First-principles data

We ran r2SCAN+rVV10 on monoclinic Cs2TeI2Cl4 in C2/m, no. 12 and found that its static dielectric constant ε_0 is 8.8.
We ran G0W0 with spin-orbit coupling on tetragonal Na2HgO2 in I4/mmm, no. 139 and found that its calculated band gap is 3.33 eV.
When half-Heusler YNiBi in F-43m, no. 216 is calculated with r2SCAN+rVV10, the electron effective mass m* is 0.62 m0.
We ran r2SCAN+U on Ni2CrSbO6 in R3 and found that its electron effective mass m* is 0.45 m0.
We ran PBE+D3 on orthorhombic NbO2Cl in Pnma, no. 62 (remark: without LO-TO splitting) and found that its maximum zone-center phonon frequency (no LO-TO splitting) is 723 cm^-1.
When orthorhombic ReO2N in Cmcm, no. 63 is calculated with HSE06 hybrid DFT, the calculated E_g^dir is 2.06 eV and the calculated band gap with SOC is 1.76 eV.
When cubic ZrO2 in P-43m, no. 215 is calculated with r2SCAN meta-GGA, the ρ is 6.12 g cm⁻³, the decomposition energy (negative if stable) is 38 meV atom⁻¹ and the crystal binding energy relative to isolated atoms is 7.50 eV atom⁻¹. As measured, ZrO2 (monoclinic, P21/c) has a cohesive energy of 7.63 eV per atom (atomization enthalpy at 298 K, thermochemical cycle). As measured, ZrO2 (α, monoclinic, P21/c) has a density of 5.68 g/cm³ (293 K).
When Li2HfI6 in R-3 is calculated with r2SCAN+rVV10, the electron density-of-states effective mass is 4.98 m0, the electron effective mass in the lightest direction is 1.55 m0, the largest principal value of the conduction-band effective mass tensor is 8.40 m0, the energy separation to the next conduction band at the CBM is 0.19 eV, the DOS effective mass m_d* for holes is 1.76 m0 and the lowest hole effective mass in any crystal direction is 0.57 m0.
When rhombohedral NaLuSe2 in R-3m, no. 166 is calculated with strained cells' stresses (r2SCAN+rVV10), the P-wave modulus (AMSET input) is 89 GPa.
We ran r2SCAN meta-GGA on tetragonal LaMgAs in P4/nmm, no. 129 and found that its E_f is -0.95 eV atom⁻¹.
We ran r2SCAN+rVV10 on D019 YAl3 and found that its ρ is 3.62 g cm⁻³, its decomposition energy (negative if stable) is -25 meV atom⁻¹, its crystal binding energy relative to isolated atoms is 4.37 eV atom⁻¹ and its DOS at the Fermi level is 0.34 per eV per atom. Experimentally, YAl3 (phase not stated) has a density of 3.613 g/cm³ (X-ray density).
When Zr2Se3S in R-3m is calculated with r2SCAN with independent particles and r2SCAN's gap, where absorption reaches 1 per μm, the optical absorption edge taken at α = 1 μm⁻¹ is 0.64 eV.